With r²SCAN+D3(BJ), we obtain for ZnSe (P6₃/mmc) a total energy per atom referenced to the zinc-blende (B3) structure of 311.6 meV per atom. With Stillinger-Weber (force field), we obtain for 4H-ZnS (P63mc before relaxation) a total energy per atom referenced to the zinc-blende (B3) structure of 0.00 meV per atom. Calculations on BN (P6₃/mmc) with DFT-LDA (remark: doubtful: it includes the strain energy of another functional's geometry) yield a total energy per atom referenced to the zinc-blende (B3) structure of 1742 meV per atom. With r2SCAN meta-GGA, we obtain for wurtzite BP (remark: doubtful: it includes the strain energy of another functional's geometry) a total energy per atom referenced to the zinc-blende (B3) structure of 13.69 meV per atom. With TPSS, we obtain for SiC (P-6m2) (remark: doubtful: it includes the strain energy of another functional's geometry) a total energy per atom referenced to the zinc-blende (B3) structure of 1334 meV per atom. Calculations on rock-salt CdS with DFT-LDA (remark: doubtful: it includes the strain energy of another functional's geometry) yield a total energy per atom referenced to the zinc-blende (B3) structure of 70.37 meV per atom. Calculations on wurtzite CdSe (P63mc) with PBE+D3 yield a total energy per atom referenced to the zinc-blende (B3) structure of 2.00 meV per atom. Calculations on rock-salt CdTe with PET-OMat-S (machine-learned potential) yield a total energy per atom referenced to the zinc-blende (B3) structure of 176.8 meV per atom. Calculations on rock-salt InSb (Fm-3m) with DFT-LDA (remark: doubtful: it includes the strain energy of another functional's geometry) yield a total energy per atom referenced to the zinc-blende (B3) structure of 83.10 meV per atom.